PBE+D3(BJ) run on Sn2AlLiP4 (I-4, #82), at 6 GPa finished: calculated band gap Eg = 1.28 eV
PET-OMAD-S (machine-learned potential) run on CuAu-ordered InAlAs2, -0.8% [110] uniaxial strain finished: lowest ω_opt(Γ) (< 0 if imaginary) = 60.75 cm⁻¹
LAK run on Li5As (R32, #155) finished: DOS near EF (about ±0.2 eV) = 0.310 states/eV per atom
MACE-MPA-0 (machine-learned potential) run on Y2GeSnO7 (Cm, #8) finished: Hill-averaged shear modulus GH = 34.73 GPa, Hill-averaged Young's modulus = 92.94 GPa, Hill-averaged Poisson ratio = 0.338, longitudinal sound velocity vl (polycrystalline) = 5.480 km s⁻¹, aggregate shear-wave velocity VS = 2.710 km s⁻¹, Debye characteristic temperature from elastic data = 364.3 K
PBE run on AgRu (P-6m2, #187) finished: ΔEf = 0.58 eV atom⁻¹
PBEsol run on SnSi5C6 (P3m1, #156), ε_biax = -2.4% in the (10-10) plane finished: mean atomic volume = 10.8 Å^3/atom
PET-MAD-S 1.6 (machine-learned potential) run on aluminum orthoniobate (Imm2, #44), ε_biax = +1% in the (001) plane finished: E_strained − E_unstrained = 1.174 meV/atom, ⟨σ∥⟩ (tension positive) = 1.098 GPa
r2SCAN run on TiZrHf2O8 (Cm, #8), -3% (010) biaxial strain, out-of-plane dimension fixed finished: average nearest-neighbor distance = 1.962 Å, smallest first-neighbour distance of titanium = 1.878 Å, longest Ti–neighbour distance in the first coordination sphere = 2.003 Å